Computed values

With HSE06 on r²SCAN geometries, we obtain for a Zn atom (neighbours O at 1.97, 2.05 and 2.18 Å; H at 1.72 and 1.77 Å; nearest metal Zn at 2.69 Å; 1.7 Å from the defect) at an O vacancy holding two H (charge 0; as two H on metals; the missing O was bonded to 1 Ga and 3 Zn; nearest metals Zn at 1.7 Å, Zn at 1.9 Å, Zn at 2.5 Å, Ga at 3.1 Å and In at 3.4 Å) in InGaZnO4 in the amorphous state (remark: such values missed their lab check; a learned potential made the glass; the sign means little, as η is near 1) a ⁶⁷Zn quadrupolar coupling constant C_Q of 11.2 MHz and a η_Q of 0.98. Calculations on a top La atom (originally bonded to 9 F) carrying 2 H (the surface has 2 F fewer) on LaF3(0001) slab (1.33 nm² supercell) with r²SCAN+rVV10 yield a Bader charge of the La atom of 2.27 e, a total ligand charge by Bader partitioning of -1.22 e, an outward displacement of the La atom of -0.02 angstrom, a d_min(La–surface) of 2.39 angstrom and a number of surface atoms still bonded to the La atom of 7. With B2GP-PLYP-D3(BJ)//ωB97X-D3(BJ), we obtain for the gas-phase ion-pair formation e⁻ + CF3CH=CF2 → CF3CHCF⁺ (rearranged) + F⁻ + e⁻ (parent molecule: 1,1,3,3,3-pentafluoropropene) (remark: not checked against measurements) a thermochemical threshold E_th(0 K) of 8.98 eV. Calculations on β-Si3N4(0001) (6.0 NH2 nm⁻², 6.0 NH nm⁻²) covered with 1.3 nm⁻² of adsorbed HF (1.50 nm² supercell) with HSE06//r²SCAN+rVV10 yield a valence band maximum of the slab relative to vacuum of -5.30 eV and an E_CBM − E_vac of the slab of -0.83 eV. Calculations on the reaction O-H* + Hf(OiPr)4 → O-Hf(OiPr)3* + iPrOH (Hf(OiPr)4 = tetraisopropoxohafnium) on amorphous SiO2 with 4.1 OH per nm² (1.45 nm² cell, gas at 10 Pa) with transition-state theory on HSE06-D3(BJ)//r²SCAN+rVV10 (remark: r2SCAN+rVV10 missed its lab check on sticking probabilities; a lower path may exist; one patch of a glass that a learned potential made; the slab has a lower form) yield an Arrhenius activation energy for reaction from the adsorbed state (250 °C) of 0.33 eV, a log10 of the first-order rate constant for reaction of the adsorbed species, in s⁻¹, at 250 °C of 9.0, a log10 of the backward rate constant (s⁻¹) at 250 °C of 5.1 and a log10 of the reaction probability at 250 °C of 0.0. With ωB97M-V/SMD//B3LYP-D4, we obtain for the aqueous cleavage of the Si-C bond of Si(OH)3-CH3 (a cluster model of a low-k organosilicate) by HF2⁻ (3 further explicit waters, etchant at 1 mol/L, an alternative to the lowest path found, associative path) (remark: this method missed its lab check) a maximum Gibbs energy rise from the reactants or any minimum to a later transition state at 25 °C of 155.0 kJ/mol. Calculations on a Mg interstitial in Al7BN8 (#8) (atomically ordered alloy) with r2SCAN (remark: the guest may have taken a host atom's site; this charge state isn't settled) yield a nearest-neighbor Mg-N distance (charge state -1) of 2.05 angstrom and a nearest-neighbor Mg-N distance (charge state -2) of 2.05 angstrom. Calculations on rutile TiO2 with 2 Al_Ti and 1 V_O per 8-f.u. cell ((101) film, biaxial strain ε = +2%, minimum-energy configuration among those sampled, P1, ideal rutile coordinate system) with PBEsol (remark: not checked against measurements; the cell is polar, so this may be a frozen ferroelectric's response; undoped rutile TiO2 comes out much too soft; includes local shifts around the defects) yield a polarization estimated from nominal ionic charges of 16.6 μC/cm2. Calculations on Si3Ge (P-4m2 phase) in which phosphorus substitutes for 3.12% of the germanium (3.8×10²⁰ P atoms per cubic centimeter) (ordered alloy, periodically repeated neutral dopants, lattice constants fixed at the undoped r2SCAN values, no SOC) with HSE06 on r²SCAN geometries (remark: not checked against measurements) yield a zone-folding-corrected Fermi velocity ratio v_F(doped)/v_F(undoped band) of 1, a Fermi-surface spectral weight of the unfolded band of 92 %, a relative P weight in the band's Fermi-surface states of 4.6 % and a fraction of the band on the replaced host atom prior to doping, at the Fermi surface of 1.3 %. Calculations on self-trapped holes (a peroxide at charge +2) in amorphous In-Ga-Zn oxide (In:Ga:Zn = 4:1:1) (on atoms within a few Å of an O site at the top of the valence band, originally bonded to Zn at 1.92 Å, Zn at 1.92 Å, In at 2.04 Å) with HSE06 (relaxed in HSE06) (remark: a learned potential made the glass; not checked against measurements, and a related check on crystals missed; one site in one model; includes a lasting rearrangement of the glass) yield an effective U of the defect of -0.61 eV. Calculations on the gas-phase reaction Hf(N(CH3)2)3Cp + SiH3NHSiH3 → Hf(N(SiH3)2)(N(CH3)2)2Cp + HN(CH3)2 (second reactant: a molecular model of an imide bridge; surface modeled: silicon nitride) with ωB97M-V//ωB97X-D3(BJ) yield a κ_Eck at 100 °C for the highest-lying TS of 1.9, a κ_Eck at 200 °C for the highest-lying TS of 1.5, a κ_Eck at 300 °C for the highest-lying TS of 1.3 and a κ_Eck at 400 °C for the highest-lying TS of 1.2. With r2SCAN, we obtain for wurtzite AlN with Ca on 12.5% of the cation sites and Si on 12.5% of the cation sites (stress-free, one quasi-random Al36Ca6Si6N48 cell) a κ_⊥ (static, perpendicular to c, fixed strain) of 8.85 and an ε_∥(0) for E ∥ c at fixed strain of 9.92.